First-principles data

r²SCAN+rVV10//rev-vdW-DF2 predicts that the reaction Al(CH3)2Cl* → Al(CH3)Cl* + CH3* on Al-terminated RuAl(100) precovered with 6.5 CH3 per nm² (1.07 nm² cell) (remark: the same calculation in rev-vdW-DF2 missed its lab check on clean surfaces' barriers; an adsorbed state may be short-lived; the saddle has no imaginary mode on a rigid slab; the layer rearranges into a higher form than its reference, and a lower one may exist) has an activation energy from the adsorbed reactant of 1.23 eV. RPBE//rev-vdW-DF2 gives the reaction Ir(MeCp)(cod)* → Ir(MeCp)* + cod* on Ir(211) (cod: 1,5-cyclooctadiene) (remark: an adsorbate's ring lies on the surface, and has nearly left its metal; DFT didn't follow the whole path; an earlier saddle may be higher) an activation energy from the adsorbed reactant of 0.85 eV. rev-vdW-DF2 predicts that the bond-breaking step RuOF4* → RuOF3* + F* on fluorine-precovered ruthenium (0001), 11.8 F nm⁻² (surface cell area 1.02 nm²) (remark: this method missed its lab check on clean surfaces' barriers) has an activation energy from the adsorbed reactant of 1.01 eV and an apparent activation energy relative to the gas-phase reactant of 0.77 eV. optB88-vdW//rev-vdW-DF2 gives the H-elimination step cyclo[CCCH2CHCCHCHCH]* → cyclo[CCCHCHCCHCHCH]* + H* on an Rh(100) slab (remark: the same calculation in rev-vdW-DF2 missed its lab check) an activation energy from the adsorbed reactant of 1.10 eV. rev-vdW-DF2 predicts that the elementary step AlH(CH3)2I* → AlH(CH3)2* + I* on the Al/Cu-terminated θ-CuAl2(101) surface (remark: this method missed its lab check; a bond is so stretched that an adsorbate may be little more than its pieces; the barrier may be far too high, as the path may not begin at the reactant's lowest pose) has an activation energy from the adsorbed reactant of 0.35 eV. RPBE//rev-vdW-DF2 gives CH3OH* → CH3* + OH* on (CH3)3CN-precovered Mo(110) (2.9 (CH3)3CN/nm²) (surface cell area 1.75 nm²) (remark: a structure isn't fully relaxed; a lower path, on which other bonds change too, may exist; the reactant is unbound in this method, so this means little) an activation energy from the adsorbed reactant of 1.21 eV. r²SCAN+rVV10//rev-vdW-DF2 gives PF2* dissociation to PF* + F* on the CoSi2(110) surface exposing both Co and Si (remark: the same calculation in rev-vdW-DF2 missed its lab check) an activation energy from the adsorbed reactant of 0.73 eV. RPBE//rev-vdW-DF2 gives the reaction Al(C2H5)(EtCp)* → Al(C2H5)* + (EtCp)* on Al-terminated Ni2Al3(10-11) (remark: an adsorbate's ring lies on the surface, and has nearly left its metal; the saddle has no imaginary mode on a rigid slab; the barrier may be too low, as DFT didn't follow the whole path; the top lies below the separated reactants or products) an activation energy from the adsorbed reactant of -0.01 eV. optB88-vdW//rev-vdW-DF2 predicts that Al(C2H5)F2* → Al(C2H5)F* + F* on the Al-terminated NiAl(100) surface (remark: the same calculation in rev-vdW-DF2 missed its lab check) has an activation energy from the adsorbed reactant of 0.40 eV and an apparent activation energy relative to the gas-phase reactant of -2.25 eV. rev-vdW-DF2 predicts that SiCl3F* dissociation to SiCl3* + F* on the Ti5Si3(0001) surface exposing both Si and Ti (remark: this method missed its lab check; the program warned about an electronic state; the barrier may be too low, as DFT didn't follow the whole path) has an activation energy from the adsorbed reactant of 0.37 eV and an apparent activation energy relative to the gas-phase reactant of -2.01 eV. optB88-vdW//rev-vdW-DF2 predicts that the reaction C2H5* → C2H4* + H* on Si/Ti-terminated C54-TiSi2(131) (axes a < b < c) (remark: the same calculation in rev-vdW-DF2 missed its lab check) has an activation energy from the adsorbed reactant of 0.64 eV. optB88-vdW//rev-vdW-DF2 gives the reaction PtI2* → PtI* + I* on Pt(111) (remark: the same calculation in rev-vdW-DF2 missed its lab check) an activation energy from the adsorbed reactant of 0.29 eV.